BaCr2Te4 (C2/m) was studied in DFT (r2SCAN), where its crystal density equals 5.39 g/cm³, its energy above the lowest-energy combination of other phases equals 62 meV/atom and its energy of cohesion equals 3.46 eV atom⁻¹.
Within DFT (r2SCAN), LaZnSn2 (P4/nmm) is found to have a crystal density of 7.05 g/cm³, an energy above the lowest-energy combination of other phases of 35 meV/atom, an energy of cohesion of 3.53 eV atom⁻¹ and a DOS(E_F) of 0.42 per eV per atom.
Within r2SCAN+rVV10, Tl2Pb2Sb2Te3 (P-3m1) (no spin) is found to have a crystal density of 8.01 g/cm³, an energy of cohesion of 2.97 eV atom⁻¹ and a DOS(E_F) of 0.05 per eV per atom.
trigonal iron zirconium chloride (FeZrCl6) (P-31c) was studied in r2SCAN+U+rVV10, where its crystal density equals 2.98 g/cm³ and its energy above the lowest-energy combination of other phases equals -5 meV/atom.
Within r2SCAN+rVV10, monoclinic cesium lithium gold selenide (Cs3Li2Au3Se4) (P2/m) is found to have a crystal density of 5.82 g/cm³ and an energy of cohesion of 3.25 eV atom⁻¹.
monoclinic CoS2O7 (C2) was studied in r2SCAN+U, where its crystal density equals 3.21 g/cm³ and its energy above the lowest-energy combination of other phases equals -25 meV/atom.
Within DFT-PBE, hexagonal yttrium rhenium boride (YRe3B4) (P63/m) is found to have a crystal density of 12.66 g/cm³, an energy above the lowest-energy combination of other phases of 124 meV/atom, an energy of cohesion of 6.92 eV atom⁻¹ and a DOS(E_F) of 0.25 per eV per atom.
tetragonal lanthanum iron oxide (I4/mcm) was studied in r2SCAN+U, where its crystal density equals 6.66 g/cm³ and its energy above the lowest-energy combination of other phases equals 13 meV/atom. When LaFeO3 (orthorhombic perovskite, Pbnm setting, Pnma) is measured, the density is 6.656 g/cm³ (X-ray density).
ZrBeC (P-6m2) was studied in DFT-PBEsol, where its crystal density equals 6.10 g/cm³ and its DOS(E_F) equals 0.06 per eV per atom.
tetragonal thorium manganese aluminum germanide (ThMn2AlGe) (I4mm) was studied in DFT-PBE, where its crystal density equals 7.96 g/cm³, its energy above the lowest-energy combination of other phases equals 144 meV/atom, its energy of cohesion equals 4.55 eV atom⁻¹ and its DOS(E_F) equals 0.73 per eV per atom.
Within DFT (r2SCAN), monoclinic titanium nitride (Ti9N) (C2/m) is found to have a crystal density of 4.70 g/cm³, an energy above the lowest-energy combination of other phases of 23 meV/atom, an energy of cohesion of 5.11 eV atom⁻¹ and a DOS(E_F) of 0.76 per eV per atom.
Within r2SCAN+rVV10, triclinic thallium antimony ditelluride (P-1) is found to have a crystal density of 7.09 g/cm³ and an energy of cohesion of 2.75 eV atom⁻¹. Experimentally, TlSbTe2 (R-3m) has a density of 7.34 g/cm³ (X-ray density).